Calculated properties

Within r2SCAN, YAu2ZnGa2 (space group P-3m1) is found to have a unscreened plasma energy of free electrons of 5.83 eV, a least unscreened plasma energy over polarisations of 4.96 eV, a lowest plasmon of 13.80 eV, a plasmonic quality −ε1/ε2 at 633 nm of 0.45, a sunlight absorbed by an opaque piece of 36 % and a daylight through a 10 nm film of 31 %.
Laves phase U2Fe3Ge (space group P6_3/mmc) was studied in r2SCAN, where its mean Bader basin volume (U) equals 19.5 Å³, its mean Bader basin volume (Fe) equals 12.8 Å³ and its mean Bader basin volume (Ge) equals 16.5 Å³.
Within r2SCAN, PtHg2 (space group P4/mmm) is found to have a permittivity at 633 nm (ε1) of -3.5 and a permittivity at 633 nm (ε2) of 10.
Within r2SCAN, NbRuGe (space group Pnma) is found to have a colour CIELAB (L*) of 79, a colour CIELAB (a*) of 0.00, a colour CIELAB (b*) of 2 and a colour CIELAB (C*) of 2.
Within r2SCAN+rVV10, CaAc2InN (space group P4/mmm) is found to have a sunlight absorbed by an opaque piece of 54 %, a daylight through a 10 nm film of 30 %, a width of hyperbolic range of 0.00 eV and a mean interband ε2 from 800 to 2500 nm of 20.
Sr2Ag (space group C2/m) was studied in r2SCAN, where its field gradient Vzz (Ag) equals -3.93 ×10²¹ V/m² and its field gradient's asymmetry (Ag) equals 0.27.
Within r2SCAN, Pt6In2H (space group Fm-3m) is found to have a states at Fermi level with spin-orbit coupling of 0.40 per eV per atom.
LiIn2S3Br (space group R-3m) was studied in r2SCAN + spin-orbit coupling, where its r2SCAN gap with the coupling equals 2.20 eV.